Simulation summary

H6LaO6P3 in P-1 by HSE06 -> computed Eg^dir 7.00 eV, computed band gap with SOC 6.94 eV
C14H26N4O10 in P-1 by r2SCAN+rVV10 -> computed Eg^dir 3.44 eV